First-principles data

[HSE12s] YTiCu3Pd3 (space group Pm) (remark: doubtful: the cell and its end members may not have kept one structure): ΔH_mix relative to YTiPd₆ (Pmm2) and YTiCu₆ (Pmm2) = -52.72 meV per atom
[MS-PBEl] Cu₂Pd₄TiY (space group Pmm2) (remark: doubtful: it includes the strain energy of another functional's geometry): ΔH_mix relative to YTiPd₆ (Pmm2) and YTiCu₆ (Pmm2) = -44.41 meV per atom